Cr2TiTe2S4 [#8] / r2SCAN+rVV10 (remark: doubtful: it includes the strain energy of another functional's geometry) / ΔH_mix relative to TiCr2Te6 (C2/m) and TiCr2S6 (C2/m): -19.01 meV/atom